PBEsol on r²SCAN+rVV10 geometries run on a shorted capacitor of wurtzite Al0.67Sc0.33N (0001) between Pt(111) electrodes, 8 cation planes thick, ordered alloy with zigzag chains of the rarer cation, fcc Pt strained to fit the film, abrupt single-domain model, polarized from bottom to top, with one added N atom in the layer of cation plane 5 from the bottom, one per 55 Å², neutral cell (remark: not checked against measurements) finished: formation energy of the added N (relative to N2 at 0 K, uncorrected) = 2.94 eV
PBEsol on r²SCAN+rVV10 geometries run on short-circuited TiN(111)/wz-Al₀.₆₇Sc₀.₃₃N(0001)/TiN(111) heterostructure with each electrode terminated by its Ti plane, 8 cation planes thick, ordered alloy with zigzag chains of the rarer cation, rock-salt TiN strained to fit the film, abrupt single-domain model, polarized from bottom to top, with one added N atom in the layer of cation plane 4 from the bottom, one per 55 Å², neutral cell (remark: not checked against measurements; the electrode is strained by up to 5.6%) finished: formation energy of the added N (relative to N2 at 0 K, uncorrected) = 2.29 eV